Computed values

Compound  Symmetry  System  Functional  Remark  Result
β-Ga₂O₃  C2/m  interstitial hydrogen atom adjacent to germanium replacing gallium, charge 0, at a 4-fold site of Ga, C1 symmetry, atom: the defect's H, with 1 Ge and 1 Ga as neighbours  DFT-r2SCAN  -  on-site force constant (stiffest axis, with all other atoms held) 14.7 eV/Å²; on-site force constant (middle axis, with all other atoms held) 6.80 eV/Å²; on-site force constant (softest axis, with all other atoms held) 4.37 eV/Å²; harmonic zero-point energy with H less that with D 79 meV
diamond cubic Si  Fd-3m  interstitial Fe next to interstitial H, charge 0, spin 3/2, about Cs symmetry, nucleus: Si with 4 Si at 2.36 to 2.39 Å, 2.94 Å from the atom with the most spin  r2SCAN on HSE06 geometries  the isotropic part lacks core polarization  isotropic ²⁹Si hyperfine coupling a -11.7 MHz; axial ²⁹Si hyperfine coupling b (A∥ = a + 2b) -0.82 MHz
monoclinic HfO₂(1̄11) hydroxylated with 2.3 terminal OH, 2.3 bridging OH and 2.3 H₂O per nm²  -  etch step HF(g) → F (on 1 Hf) + H (on 1 O) (HF splitting its H-F bond, starting over Hf and O), 1.31 nm² cell  ωB97M-V//r2SCAN+rVV10  not checked against measurements  adsorption energy before reaction (negative if bound) -0.64 eV; reaction energy (from the separated reactants to the product) -1.60 eV; energy of the same dissociation (from the separated reactants to its lowest product found, which may be bonded otherwise than in the equation) -1.60 eV
aqueous reaction of water with the TiO₂ model cluster TiF₃-OTi(OH)₃ that breaks the Ti–O bond  -  3 further explicit waters, in pure water, hydrolysis  ωB97M-V/SMD//B3LYP-D4  this method missed its lab check; includes the metal's uptake of water; the metal may hold too few waters; forms with a further bridge, which can be much lower, were left out  Gibbs energy of the reactant complex relative to the separated reactants (25 °C) -42.5 kJ/mol; Gibbs energy of the transition state relative to the separated reactants (Ti-O breaks, 25 °C) 15.6 kJ/mol; Gibbs energy of the product complex relative to the separated reactants (25 °C) 5.5 kJ/mol
interstitial H near the interface of amorphous HfO2 on amorphous SiO2  -  0.7 Å into the amorphous SiO2 from interface 2, bonded to 1 O at charge +1, bonded to 1 Hf at charge -1  DFT-HSE06  one site in one model; the H stays a proton, with its electrons on the stack's own atoms; its depth differs with its charge; this method missed its lab check  effective correlation energy U (charge 0) -2.92 eV
amorphous 1:3:2 indium-gallium-zinc oxide  -  O atom (bonded to 3 In and 1 Zn; 3.12 Å from the defect) at an O vacancy (charge +2; the missing O was bonded to 1 In and 2 Ga; nearest metals Ga at 2.2 Å, In at 2.6 Å, Ga at 3.0 Å, Zn at 3.4 Å and In at 3.5 Å)  HSE06 on r2SCAN geometries  such values missed their lab check; a learned potential made the glass; includes a lasting rearrangement of the glass; the sign means little, as η is near 1  quadrupole coupling C_Q of ¹⁷O -2.93 MHz
cubic Ta  Im3̄m  substitutional magnesium impurity  DFT-PBEsol  this method missed its lab check  change in formation energy at a hydrostatic volume change of -1.5% 26 meV; change in formation energy at a hydrostatic volume change of +1.5% -34 meV; change in formation energy at -2% biaxial strain in the (110) plane 10 meV; change in formation energy at +2% biaxial strain in the (110) plane -59 meV; change in formation energy at -1% strain under uniaxial stress along [100] 2 meV; change in formation energy at +1% strain under uniaxial stress along [100] -8 meV
hexagonal BeO  P6₃mc  I_2 stacking fault on (0001), under 2% compressive biaxial strain in the plane, repeated every 48 Å  HSE06 on r2SCAN geometries  not checked against measurements  calculated band gap narrowing 0.408 eV; valence band edge relative to the perfect crystal's 0.046 eV; conduction band edge relative to the perfect crystal's -0.362 eV; calculated band gap without the fault 9.871 eV
O-centered Al₂O dangling bond near the monolayer WSe₂–amorphous Al₂O₃ interface after H addition  -  1.5 Å into the amorphous Al2O3 from interface 1  HISS  one site in one model; a lower structure may be missing; not checked against measurements  passivation reaction energy (negative if exothermic) exchanging atoms with H2 molecules (Fermi level at mid-gap of monolayer WSe2) -0.56 eV
Si substituting for Co at the coincidence interface of Si-terminated CoSi2(111) with Ta-terminated WC-type TaN(0001)  -  one antisite atom per 0.86 nm², matched at 7:12 surface cells, rotated by 10.9°, TaN strained by -2.2% and -2.2%  DFT-PBEsol  not checked against measurements; an idealized interface, with no sites tried inside the TaN  segregation energy from a substitutional site in bulk CoSi2 (negative if bound) (most stable site) -0.54 eV
amorphous 1:1:4 indium-gallium-zinc oxide  -  O atom (bonded to 1 In, 1 Ga and 2 Zn at 1.87 to 2.32 Å), defect-free, quenched sample 1  r2SCAN with semicore states  such values missed their lab check; a learned potential made the glass  quadrupole coupling C_Q of ¹⁷O 1.62 MHz
water-induced Si–H scission in SiF₃-H under aqueous conditions  -  3 further explicit waters, in pure water, associative path  LC-ωPBE-D3(BJ)/SMD//B3LYP-D4  this method missed its lab check; the change with temperature is unreliable  log10 of the Eyring rate per bond in s⁻¹ (80 °C, in pure water) 2.5; log10 of the Eyring rate per bond in s⁻¹ (160 °C, in pure water) 3.0
elementary step TiBr₂(ads) + H(ads) → TiBr(ads) + HBr(ads) on C54-TiSi₂(111) with Si termination  -  -  RPBE//rev-vdW-DF2  -  activation barrier from the separately adsorbed reactants 1.10 eV
sublimation 1/2 Ga2(tBu-dad)2H2(s) → GaC10H21N2(g)  -  molecular crystal, space group P21/c, 2 formula units per primitive cell, an ordered model of a disordered crystal  r2SCAN+rVV10//rev-vdW-DF2  the same calculation in rev-vdW-DF2 missed its lab check on differences between like compounds  static sublimation energy (no vibrations) 134.6 kJ/mol; sublimation enthalpy at 298 K (estimated as the static energy minus 2RT) 129.7 kJ/mol
CH₃NC(C)O on Ru(101̄1)  -  -  RPBE//rev-vdW-DF2  the same calculation in rev-vdW-DF2 missed its lab check  formation energy (against CH4(g), H2O(g), NH3(g) and H2(g)) 4.32 eV
VN(110)/Pca2_1-Hf₀.₅Zr₀.₅O₂(001)/VN(110) heterostructure under short-circuit boundary conditions  -  8 cation planes thick, ordered alloy, rock-salt VN strained to fit the film, single domain, polarization counted from cubic fluorite, at the interface that the polarization points toward  r2SCAN+rVV10  not checked against measurements; the electrode is strained by up to 6.4%; an electrode reconstructed; an interface reacted; the film reconstructed here  distance from the film's outermost cations to the electrode's first plane 1.97 Å; buckling of the electrode's first plane 0.84 Å; Bader charge of the nearer half of the electrode -1.04 e/nm²; mean Bader charge of the film's outermost O -1.30 e; greatest height of the film's O beyond its outermost cations 0.97 Å
lutetium and niobium co-doped ZrO₂, monoclinic P21/c polymorph, 6.25% and 6.25% of cation sites respectively  -  stress-free, one quasi-random Zr28Lu2Nb2O64 cell  DFT-PBEsol  not checked against measurements  shortest edge of the pseudocubic cell 5.126 Å; middle edge of the pseudocubic cell 5.210 Å; longest edge of the pseudocubic cell 5.294 Å
H-passivated AlN(0001), except at the reaction site  -  reaction GaH(g) + NH2* → NH(GaH2)* (insertion in a surface bond) at a surface Al atom, H on three top atoms in four, a neighbouring Al bears H, 1.00 nm² cell  RPBE//r2SCAN+rVV10  not checked against measurements; a lower path may exist; the surface rearranged as it relaxed  activation barrier (from the adsorbed state) 2.83 eV; transition-state energy (relative to the separated reactants) 0.84 eV; reverse barrier 2.19 eV
gaseous Al(CH3CH(CH2)CH3)2I  -  10 Pa in 100 Pa of N2  unimolecular rate theory on r2SCAN-D4//PBE0-D3(BJ)  the same calculation in ωB97M-V missed its lab check on main-group rates  log10 of the total one-step unimolecular decomposition rate in s⁻¹ (100 °C) -0.1; log10 of the total one-step unimolecular decomposition rate in s⁻¹ (200 °C) 2.7; log10 of the total one-step unimolecular decomposition rate in s⁻¹ (300 °C) 4.5; log10 of the total one-step unimolecular decomposition rate in s⁻¹ (400 °C) 5.8; temperature at which the total one-step unimolecular decomposition rate reaches 0.01 s⁻¹ 50 °C
Sc(CH₃NCH₂) on the mixed aluminum/scandium-terminated Al₃Sc (111) surface  -  -  rev-vdW-DF2  -  Sc-N bond length within the adsorbate 2.09 Å; longest C-N bond length within the adsorbate 1.47 Å
amorphous SiO₂ surface with an OH density of 4.1 nm⁻²  -  (dimethylamino)dimethyl(octyl)silane adsorbed, 2.90 nm² cell, gas at 10 Pa  transition-state theory on optB88-vdW//r2SCAN+rVV10  not checked against measurements; crowded by its periodic images; one patch of a glass that a learned potential made; the slab has a lower form  log10 of the equilibrium fractional coverage by the intact molecule, ignoring reactions (250 °C) -0.6
gaseous In(NEtMe)3  -  name: tris(ethylmethylamido)indium  binary-encounter-Bethe (BEB) theory on Hartree-Fock orbitals with an ωB97M-V threshold  not checked against measurements  total electron-impact ionization cross section at 50 eV 32.4 Å²; total electron-impact ionization cross section at 70 eV 34.7 Å²; total electron-impact ionization cross section at 100 eV 34.1 Å²; total electron-impact ionization cross section at 200 eV 27.5 Å²; total electron-impact ionization cross section at 500 eV 16.3 Å²; total electron-impact ionization cross section at 1000 eV 9.96 Å²
SiH3SiH2SiH2 adsorbed on Mo/Si-terminated tetragonal MoSi2(110)  -  -  optB88-vdW//rev-vdW-DF2  the same calculation in rev-vdW-DF2 missed its lab check; a bond is so stretched that an adsorbate may be little more than its pieces  formation energy (against SiH4(g) and H2(g)) -2.50 eV
the aqueous cleavage of the Al-O bond of Al(OH)F(H2O)-OAl(OH)2(H2O) (a cluster model of Al2O3) by HF with H3O⁺  -  3 further explicit waters, etchant at 1 mol/L, its parts already together, a path on which the metal first binds the new group  ωB97M-V/SMD//B3LYP-D4  this method missed its lab check; includes the metal's uptake of water; the metal may hold too few waters; forms with a further bridge, which can be much lower, were left out  Gibbs energy of the reactant complex relative to the separated reactants (25 °C) -84.1 kJ/mol; Gibbs energy of the first transition state relative to the separated reactants (Al-F forms and H transfer, 25 °C) -30.5 kJ/mol; Gibbs energy of the intermediate relative to the separated reactants (with the bond whole and a new group other than water on the metal, 25 °C) -98.7 kJ/mol; Gibbs energy of the second transition state relative to the separated reactants (Al-O breaks, 25 °C) -48.5 kJ/mol; Gibbs energy of the product complex relative to the separated reactants (25 °C) -73.5 kJ/mol